DFT results

InAl$_2$N$_3$ (space group P6$_3$mc) | r2SCAN | V/N 12.1 A^3/atom